Simulation summary

[r2SCAN meta-GGA] VPt2 in Cmcm, #63: maximum integrated spin magnetization within an atomic sphere = 0.91 Bohr magnetons
[r²SCAN shifted to the HSE06 gap + spin-orbit coupling] Cs2AgIrF6 in Fm-3m, #225: n(0) = 1.68, electronic contribution to the dielectric constant = 2.81, n(589 nm) = 1.70, Abbe's number = 44, absorption threshold for vertical transitions at α = 1 μm⁻¹ = 4.37 eV, calculated onset–gap separation (E_onset − E_gap) = 1.12 eV